Crystal & Symmetry & Method & Result \\
\hline
In$_2$AlB$_3$O$_9$ & P$\bar{3}$c1, #165 & hybrid DFT (HSE06) & calculated E$_{gap}$ 5.3 eV \\
Hf$_2$Y$_3$N$_5$ & R$\bar{3}$m, #166 & DFT (r2SCAN) & ρ 8.73 g/cm³; decomposition energy (negative if stable) 8 meV per atom; cohesive energy E$_c$ 6.87 eV/atom; density of states at the Fermi level 0.20 per eV per atom \\
Tl2Ba21F48 & Immm & DFT (r2SCAN) & magnetic moment per atom 0.0 Bohr magnetons per atom \\
Hf3Os2Hg2 & I4/mmm & DFT (r2SCAN) & shear modulus 55 GPa; modulus of elasticity in tension 144 GPa \\
ilmenite-type PbCaO$_3$ & R$\bar{3}$, #148 & the study of doping limits (r²SCAN, against HSE06's band edges) & Fermi-level limit for hole doping, measured upward from the top of the valence band 1.80 eV; n-type doping limit (E$_{CBM}$ − E$_F$) -0.31 eV \\
BiSnSbTe & R3m, #160 & r²SCAN+rVV10 & formation enthalpy -0.2 eV/atom \\
Be$_8$Ni$_8$H & P4/mmm, #123 & DFT (r2SCAN) & formation enthalpy -0.4 eV/atom \\
MgHgTe2 & P-4m2 & r²SCAN+rVV10 & donor level depth E$_C$ − E$_D$ (hydrogenic model) 8.5 meV; hydrogenic donor radius 63.3 angstrom; static permittivity ε$_s$ in the screened Coulomb potential of a point charge 13.4 \\